Calculated properties

formula; system; theory; remark; result
a-InZnO (In:Zn = 2:1); O atom (bonded to 2 In and 1 Zn at 1.99 to 2.18 Å), non-defective cell, melt-quench realization 1; r2SCAN with semicore states; "such values missed their lab check; a learned potential made the glass"; C_Q(¹⁷O) -3.46 MHz
a-SiO2 with a surface OH coverage of 4.1 per nm²; "reaction [C2H2N3]* + Ru(EtCp)2 → EtCp* + [C2H2N3]Ru(EtCp) (Ru(EtCp)2 = bis(ethylcyclopentadienyl)ruthenium) at a full inhibitor layer of 1,2,4-triazole (bound by triazole + OH* → C2H2N3* + H2O; 3.4 per nm²), 1.45 nm² periodic slab model"; optB88-vdW//r2SCAN+rVV10; "not checked against measurements; one patch of a glass that a learned potential made; the by-product is still bonded; the slab has a lower form"; energy of reaction for forming the intermediate from isolated reactants (by-product not yet released) 0.78 eV
an isolated pair of neutral V and Bi atoms; lowest electronic state found, relative to the separate atoms; scalar-relativistic CCSD(T); "not checked against measurements; lacks spin-orbit coupling, which matters here"; "interaction energy at a separation of 1 Å 199.5 eV; interaction energy at a separation of 1.1 Å 134.1 eV; interaction energy at a separation of 1.2 Å 90.69 eV; interaction energy at a separation of 1.3 Å 60.32 eV; interaction energy at a separation of 1.5 Å 26.36 eV; interaction energy at a separation of 1.6 Å 17.09 eV"
amorphous oxide with a metal composition of In:Ga:Zn = 10:1:1; "In atom (bonded to 6 O; 2.71 Å from the defect) at interstitial H (charge +1; as a hydroxyl; nearest metals In at 2.5 Å, In at 2.6 Å, In at 2.7 Å, In at 2.9 Å and In at 3.1 Å)"; HSE06 on r2SCAN geometries; "such values missed their lab check, which had only other elements; a learned potential made the glass; includes a lasting rearrangement of the glass"; ¹¹⁵In NQCC (C_Q) -339 MHz
a-HfSiO4; reaction Hf-O + HCl → Hf-Cl + H-O of one molecule with one Hf-O bond, attack at the Hf of one HfO6 unit, on a typical 2.11 Å bond whose leaving O is linked to 1 Si and 2 Hf at 92° and 135° to it; r2SCAN+rVV10; "a learned potential made the glass; other bonds change too; the attacked bond doesn't fully break"; ΔZPE of reaction (vs. free molecule + bare glass) 0.16 eV
Al/Nb-terminated D022 Al3Nb(001) with a flat, clean surface; 1×1 lateral periodicity; r²SCAN; -; outermost interlayer spacing change (+ expansion, − contraction) 1.3 %
gaseous IrCp(CO)(SMe2); name: carbonyl(cyclopentadienyl)(dimethyl sulfide)iridium; ωB97X-D3(BJ); -; "minimum center–ligand bond length r(Ir–C) 1.823 Å; maximum Ir–C distance (central atom to ligand) 2.291 Å; Ir–S separation 2.262 Å; angle at Ir between C and the center of the Cp ring 141 °; angle subtended at Ir by C and S 90 °; Cg–Ir–S angle (Cg = Cp ring centroid) 129 °"
reaction Ru(acac)* + H* → Ru* + Hacac* on Ru/Si-terminated CsCl-type RuSi(110); Hacac: acetylacetone (enol), acac: acetylacetonate; optB88-vdW//rev-vdW-DF2; this method puts whole depositions too far uphill; reaction energy with each species adsorbed separately 0.86 eV